Computed values

Formula & Space group & Functional & net magnetization [μB/atom] \\
\hline
YBaKF₆ & F4̄3m, No. 216 & r2SCAN & 0.0 \\
Cr₅F₁₃ & C2/m, No. 12 & r2SCAN+U & 0.0 \\
CaBrCl & Cmmm & PBE & 0.0 \\
La₄O₄Se₃ & Amm2, No. 38 & PBE & 0.0 \\
manganese(II) telluride & P4/nmm, No. 129 & r2SCAN+rVV10 & 0.0 \\
Ni₉Ta₂Mg & P3̄m1, No. 164 & PBEsol & 0.0 \\
MnFeGe & P4/nmm & r2SCAN & 1.8 \\
MnNiTl₂O₆ & R3̄, No. 148 & r2SCAN+U & 0.5 \\